DFT results

Calculations on the reaction GeCl2(g) + H* → GeHCl2* (insertion in a surface bond) at a surface Si atom on (2×1) phase of H-capped Si(001) (2.36 nm² cell) with transition-state theory on RPBE//r²SCAN+rVV10 (remark: not checked against measurements) yield a decadic logarithm of the rate of passage over the barrier (s⁻¹ per empty site) starting from gas at 1 Torr and 400 °C of -9.5, a decadic logarithm of the rate of passage over the barrier (s⁻¹ per empty site) starting from gas at 1 Torr and 600 °C of -6.9, a decadic logarithm of the rate of passage over the barrier (s⁻¹ per empty site) starting from gas at 1 Torr and 800 °C of -5.3 and a decadic logarithm of the rate of passage over the barrier (s⁻¹ per empty site) starting from gas at 1 Torr and 1000 °C of -4.2.